DFT results

Compound  Symmetry  System  Theory  Remark  Result  lab value
BiBaLiICl5  P1  -  SevenNet-l3i5 (machine-learned potential)  -  V/N 32.7 Å³ per atom  -
AuPd7  Fm-3m  substitutional cobalt on the palladium site (next to 2 Au and 10 Pd), substituted fraction x = 1/28  HSE06  doubtful  substitution energy -2.46 eV  -
ZnCdSe2  Pmn2_1  (100) facet, d_slab = 8.2 Å  HSE06  -  ionisation energy 6.45 eV  -
ZrScSr2O6  P2_1/c  (010) facet, d_slab = 8.7 Å  HISS  -  electron work function 7.41 eV  -
Pd3Se8  R-3  substitutional copper on the palladium site, substituted fraction x = 1/9  HSE06  doubtful: it includes the strain energy of another functional's geometry  substitution energy 0.51 eV  -
Rb2Te5  C2/m  neutral native rubidium interstitial, supercell of 28 atoms, under rubidium-rich conditions  PET-OMAD-S (machine-learned potential)  -  defect formation enthalpy ΔHf 0.07 eV  -
InLaMg2Si  I4mm  (100) facet, d_slab = 8.8 Å  r²SCAN  -  surface energy γ 1.06 J/m²  -
Cu2AsSe2S  Cmc2_1  (010) facet, d_slab = 7.3 Å  PBEsol  -  theoretical band gap 0.00 eV  -
Rh5In6  Immm  (001) surface, 20.3 Å film  HSEsol  -  density of states within about 0.2 eV of the Fermi energy 0.325 states/eV per atom  -
hexagonal Gd2O3  P-3m1  substitutional scandium on the gadolinium site, substituted fraction x = 1/12  B3LYP  -  theoretical largest eigenvalue gap in the neighborhood of the Fermi level 5.645 eV; theoretical energy gap between occupied and unoccupied states 5.645 eV; net spin magnetisation per cell 77 μ_B; maximum local spin moment 6.839 μ_B  undoped Gd2O3 (Ia-3): band gap = 5.2 eV
AlNiRu  Cmcm  (001) facet, d_slab = 7.5 Å  PBEsol  -  theoretical band gap 0.00 eV  -
In3Sc2YN6  Pmmm  substitutional arsenic on the nitrogen site (next to 4 In and 2 Sc), substituted fraction x = 1/24  revPBE0  -  theoretical largest eigenvalue gap in the neighborhood of the Fermi level 1.276 eV; theoretical energy gap between occupied and unoccupied states 1.276 eV  -
GaInSe3  P2_1/m  -  rVV10  -  lattice parameter a 6.960 Å; b-axis length 3.971 Å; c 10.63 Å; crystal density 4.952 g cm⁻³; ⟨dNN⟩ 2.524 Å; β angle of the conventional unit cell 105.8 °  -
CsZnBr3  C2/m  (001) surface, 17.4 Å film  HSEsol  -  theoretical smallest direct gap 5.071 eV  -
BiAlPt2Hf2  I-42d  -  PET-MAD-S 1.6 (machine-learned potential)  -  formation energy per atom -0.92 eV atom⁻¹  -
SnS2  I4_1/amd  -  HSE06  -  theoretical largest eigenvalue gap in the neighborhood of the Fermi level 1.999 eV; theoretical energy gap between occupied and unoccupied states 1.999 eV  SnS2 (hexagonal, P-3m1): band gap = 2.22 eV (300 K)